Calculated properties

| Formula | Space group | Case | Functional | Result |
|---|---|---|---|---|
| NiAs-type PtSn | P6_3/mmc | (11-20) surface, 8.2 Å thick | revPBE | electron work function 4.4 eV |
| rock-salt PbSe | Fm-3m | (110) surface, 4.3 Å film | HSEsol | ionization potential 5.3 eV |
| beta1-NiZn | - | (1 1 0) surface, 7.7 Å thick | DFT-PBE | electron work function 4.5 eV |
| Si | - | - | GFN1-xTB (tight binding) | frequency of the highest optical mode at Γ in the computed cell 440.2 cm⁻¹ |